First-principles data

PbZrV2O8 [P-3m1] by r²SCAN => shortest V–O bond length 1.63 Å, shortest Zr–O bond length 2.08 Å, shortest Pb–O bond length 2.66 Å
Al$_{3}$La$_{2}$ [Fdd2, orthorhombic] by r²SCAN => width of the hyperbolic region 0.00 eV, mean imaginary part of the interband dielectric function from 800 to 2500 nm 39
Ni$_{5}$Zr [Cmmm, orthorhombic] by r²SCAN => m(Zr) -0.07 μ_B
Np$_{2}$SrK$_{2}$O$_{7}$ [I4/mmm, tetragonal] by r²SCAN => energy above hull (E$_{hull}$) 60 meV/atom, cohesive energy of the solid 5.63 eV per atom, mass density 6.14 g/cm3, ΔH$_{f}$ (incl. SOC) -2.979 eV per atom
Mn3TiSe6 [R3] by r²SCAN => net spin moment 1.30 Bohr magnetons per atom
GaFe$_{4}$Ta [F$\bar{4}$3m, cubic] by r²SCAN => 5d-projected local density of states at the Fermi level per eV per tantalum atom 0.29, 3d-projected local density of states at the Fermi level per eV per iron atom 0.47, 4s-projected local density of states at the Fermi level per eV per gallium atom 0.036, 4p-projected local density of states at the Fermi level per eV per gallium atom 0.20
SnEuSi$_{3}$O$_{9}$ [P$\bar{6}$c2, hexagonal] by r²SCAN => electron DOS mass m$_{de}$ 0.43 m_e, effective density of states at the conduction band edge at 300 K 7e+18 per cm³, separation between the lowest conduction band and the next one of the same spin 1.50 eV, separation between E$_{c}$↑ and E$_{c}$↓ 0.11 eV, m$_{dh}$* 34 m_e, VB effective density of states at 300 K 4.9e+21 per cm³
MnHf$_{6}$Sb$_{2}$ [P$\bar{6}$2m, hexagonal] by r²SCAN => magnitude of m$_{s}$(Mn) with SOC 2.66 μ_B
PbK$_{2}$CsCl$_{5}$ [Immm, orthorhombic] by r²SCAN+rVV10 => per-atom electron population of the occupied Pb(6p) states 1.4, per-atom electron population of the occupied Cl(3p) states 5.7, occupied Cl 3p band center relative to the valence band maximum -2.18 eV
GaMg [P4/mmm, tetragonal] by r²SCAN => wavelength of the dip in reflectivity 520 nm, reflectivity at the dip 65 %
VSn$_{2}$CsBr$_{8}$ [P$\bar{1}$, triclinic] by r²SCAN+U+rVV10 => electric field gradient V$_{zz}$ at V -7.63 ×10²¹ V/m², quadrupole asymmetry parameter for vanadium 0.11, modulus of the vanadium nuclear quadrupole coupling e²Qq/h 9.59 MHz, highest nuclear quadrupole resonance frequency of vanadium 2.05 MHz
CsSrAsCl6 [P312] by r²SCAN+rVV10 => mean atomic volume 35.5 Å^3/atom